[rVV10] Mo2SeTe3 (Cm), ultrathin sheet, 1-layer slab: me* = 0.66 mₑ
[LDA] Ge8SSe6Te (P1), neutral Se vacancy (site 1 of 6), 32-atom cell, from the pure elements (remark: doubtful: it includes the strain energy of another functional's geometry): defect formation energy = 2.28 eV
[GAM] (100) Pb5STe4 surface (C2/m), t_film = 12.9 Å: ionization potential (IP) = 4.78 eV
[LDA] ScInGa2N4 (C2/m), neutral N monovacancy (next to 3 Ga, 1 In and 2 Sc), calculated in a cell of 32 atoms: theoretical largest eigenvalue gap in the neighborhood of the Fermi level = 0.942 eV, theoretical gap between the highest occupied and lowest unoccupied levels = 0.000 eV
[PBEsol] normal spinel NiAl2O4, Mo substitutional on Ni, site fraction 1/4: unit-cell edge length a = 8.132 angstrom, mean dopant–neighbour distance over the 4 closest atoms = 1.943 angstrom, change in average atomic volume = 2.360 %
[MS-B86bl] (101) L10 VRh surface, t_film = 6.5 Å: electronic DOS in a window of about ±0.2 eV centered on the Fermi energy = 1.138 states/eV per atom
[PBEsol] In3Ga2AlGeSb5 (C2), dopants on nearby sites: pair binding energy (negative = bound) = 0.070 eV
[r2SCAN] (001) RbCuTe3 surface (C2/c), t_film = 15.4 Å: theoretical E_gap = 0.00 eV